Computed values

crystal, space group, case, theory, remark, result
gaseous FeCl(CO), -, name: carbonylchloroiron, PBE0-D3(BJ)//ωB97X-D3(BJ), not checked against measurements, vertical ionization potential 8.80 eV; adiabatic ionization potential 8.21 eV; vertical electron affinity (VEA) 1.16 eV; EA_ad 1.36 eV; anion VDE 1.50 eV
InGaZnO4 (indium gallium zinc oxide), P2/m, "Ga-N pair (Ga_Zn–N_O), Ga and Zn ordered in rows, charge +1, spin 1/2, on the O site with 2 Ga and 2 Zn at a mean 2.03 Å, about Cs symmetry, nucleus: Ga with 4 O at 1.87 to 2.17 Å and 1 N at 1.96 Å, 1.96 Å from the atom with the most spin, mean of 2 alike", PBEsol on HSE06 geometries, the isotropic part lacks core polarization, isotropic hf interaction constant a of ⁶⁹Ga -95.8 MHz; ⁶⁹Ga anisotropic hyperfine parameter b (A∥ = a + 2b) -0.93 MHz
polar orthorhombic (Pca21) Hf0.5Zr0.5O2 with Ti on 12.5% of the cation sites, -, "(001) film at 0% biaxial strain, one quasi-random Hf14Zr14Ti4O64 cell", r²SCAN+rVV10, -, mass density 7.863 g/cm3; effective polar phonon frequency ω_eff 287 cm^-1
corundum (aluminum(III) oxide), -, "C-F pair (C_Al–F_O), defect charge of 0", r2SCAN, "such values missed their lab check, which had only other elements", "Al 2p EB(defective) − EB(pristine) in the initial-state picture for an atom 2.3 Å from the defect centre 0.69 eV; Al 2p EB(defective) − EB(pristine) in the initial-state picture for an atom 2.7 Å from the defect centre -0.30 eV; Al 2p EB(defective) − EB(pristine) in the initial-state picture for an atom 3.3 Å from the defect centre 0.27 eV; aluminum 2p initial-state core-level shift (CLS) in binding energy with respect to the pristine crystal, for the one atom with the lower value among 2 inequivalent types 3.6 Å from the center of the defect -0.42 eV; initial-state Al 2p core-level binding energy shift relative to the pristine crystal for an atom 3.6 Å from the defect center (higher value of 2 inequivalent site types at that distance) 0.03 eV"
zinc-blende GaAs, F-43m, "Br on As's site, charge +2, no free-carrier scattering, 1e20 defects/cm³", HSE06 (partly with r²SCAN force constants) + T-matrix and Boltzmann transport, the same calculation in r2SCAN missed its lab check on dopants that give free carriers; the defect's scattering is probably a little low, phonon thermal conductivity at 300 K with mean free paths limited to 20 nm by boundary scattering 5.70 W/m-K; phonon thermal conductivity at 300 K with mean free paths limited to 100 nm by boundary scattering 10.5 W/m-K; phonon thermal conductivity at 300 K with mean free paths limited to 1000 nm by boundary scattering 17.5 W/m-K
reaction Mo(C6H6)2* → Mo(cyclo[CCHCHCHCHCH])(C6H6)* + H* on Si-terminated Mo3Si(110), -, -, harmonic transition-state theory on r²SCAN+rVV10//rev-vdW-DF2, "the same calculation in rev-vdW-DF2 missed its lab check on barriers; the barrier may be too low, as DFT didn't follow the whole path", "log₁₀ of the forward rate constant kf (s⁻¹) at 200 °C 6.1; log₁₀ of the forward rate constant kf (s⁻¹) at 300 °C 7.2; log₁₀ of the forward rate constant kf (s⁻¹) at 400 °C 7.9; 300 °C reverse rate constant per site at unit coverages, log10(k/s⁻¹) -5.4; log10 of the reaction probability per gas-surface collision at 300 °C -0.3"
"Ir(111)-(2×2)-O (θ = 1/4, fcc sites)", -, "Se atom (bonded to 2 H, and to Ir of the surface) of intact adsorbed H2Se, adsorbed at an areal density of 0.98/nm²", r²SCAN on r²SCAN+rVV10 geometries, -, "ground-state Bader charge of Se 0.37 e; Bader atomic charge q(Se) in the core-hole final state, hole charge counted 0.23 e; adsorbate Bader electron gain in the core-hole state (overstates charge transfer) 0.67"
amorphous In-Ga oxide (In:Ga = 1:2), -, "In atom (bonded to 5 O; 3.15 Å from the defect) at interstitial H (charge -1; as a hydroxyl; nearest metals Ga at 2.3 Å, Ga at 2.6 Å, Ga at 2.7 Å, In at 2.8 Å and Ga at 3.1 Å)", r2SCAN, "such values missed their lab check, which had only other elements; a learned potential made the glass; metals trap two of the electrons, and in HSE06 such forms are almost never as stable as charge +1; includes a lasting rearrangement of the glass; the sign means little, as η is near 1", C_Q (e²qQ/h) of ¹¹⁵In -173 MHz; asymmetry parameter η of the electric field gradient tensor 0.99
clean Mo(110) surface, -, "Si atom (bonded to N and 3 C; one of 2 alike) of intact adsorbed SiMe3(NHSiMe3), adsorbed at an areal density of 0.89/nm²", r²SCAN ΔSCF on r²SCAN+rVV10 geometries, not checked against measurements; the hole is probably overscreened in this small cell, "core-level Si 2p3/2 binding-energy shift (relative to Si bonded to N and 3 C in gaseous SiMe3(NHSiMe3), after adding the adsorbate-free surface's work function) 0.01 eV; final-state (screening) part of the Si 2p3/2 shift (relative to Si bonded to N and 3 C in gaseous SiMe3(NHSiMe3), after adding the adsorbate-free surface's work function) -1.86 eV"
amorphous oxide of In and Ga in the atomic ratio 1:1, -, "O atom (bonded to 3 In and 1 Ga at 1.88 to 2.47 Å), quenched sample no. 3, free of defects", LAK on r²SCAN geometries, such values missed their lab check; a learned potential made the glass, ¹⁷O QCC (C_Q) 3.76 MHz
reaction CO* → C* + O* on Ru/Si-terminated CsCl-type RuSi(110), -, -, rev-vdW-DF2, this method missed its lab check; a much lower path may exist, transition-state energy relative to the adsorbed reactant 2.82 eV; transition-state energy referenced to the vapour-phase reactant 1.05 eV
transition state in the aqueous cleavage of the Sn-O bond of Sn(OH)3-OSn(OH)2CH3 (a cluster model of a tin-oxo resist) by acid hydrolysis with H3O⁺, -, "3 further explicit waters, etchant at 1 mol/L, hydrolysis; at this point: Sn-O breaks", ωB97M-V/SMD//B3LYP-D4, -, Wiberg index of the scissile Sn–O bond to the leaving group 0.05; q_IAO(central Sn) 1.98 e; q_IAO(leaving O) -0.90 e
the reaction CCHCCHCHO* + O* → CCHCCHCO* + OH* on Ru(0001), -, -, RPBE//rev-vdW-DF2, not checked against measurements, ΔE_rxn (species adsorbed separately) 0.38 eV
H + Mo system (two neutral atoms in free space), -, "lowest electronic state found, relative to the separated-atom limit", scalar-relativistic CCSD(T), not checked against measurements, energy relative to the separated atoms at R = 0.7 Å 36.77 eV; energy relative to the separated atoms at R = 0.8 Å 21.68 eV; energy relative to the separated atoms at R = 0.9 Å 12.62 eV; energy relative to the separated atoms at R = 1 Å 6.955 eV; energy relative to the separated atoms at R = 1.1 Å 3.304 eV; energy relative to the separated atoms at R = 1.2 Å 0.934 eV
Co (cobalt metal), P63/mmc, "brittle cleavage along a (0001) sheet of Pd solutes occupying Co lattice sites, 4.78 Pd atoms/nm² (1 per 4 primitive surface cells), charge-neutral supercell, cleaved between atomic layers 1.98 Å apart", r²SCAN on rescaled PBEsol geometries, the same calculation in PBEsol missed its lab check, "change in relaxed cleavage energy per palladium atom (energy of segregation from the crystal to the cleaved surface, negative means embrittlement) -0.64 eV; relative change in relaxed work of separation with respect to the pure crystal -11.0 %"
gas-phase dissociative ionization e⁻ + CF3OO → CF3O⁺ (much stretched) + O + 2 e⁻, -, parent molecule: trifluoromethylperoxyl radical, B2GP-PLYP-D3(BJ)//ωB97X-D3(BJ), not checked against measurements; DFT may falsely share the charge between the ion's pieces, thermochemical threshold Eth(0 K) 15.18 eV